Computed values

Formula & Case & Method & Remark & Log10 of the equilibrium fractional coverage by the intact molecule, ignoring reactions (250 °C) \\
\hline
a-HfO$_{2}$ with an OH site density of 6.7 sites/nm² & HfI4 adsorbed on a full inhibitor layer of bis(dimethylamino)dimethylsilane (bound by SiMe2(NMe2)2 + H* → SiC4H12N* + C2H7N; 1.7 per nm²), less one molecule per cell,, 1.19 nm² cell, gas at 10 Pa & transition-state theory on r²SCAN+rVV10 & not checked against measurements; one patch of a glass that a learned potential made; with estimated vibrations & -2.0 \\